DFT results

r²SCAN run on triclinic In₂Sn₃Si₂ [P1̄] finished: calculated VBM–CBM gap = 0.00 eV
HSE run on triclinic Ca₂Bi₂SiO₄(PO₄)₂ [P1] finished: calculated VBM–CBM gap = 4.51 eV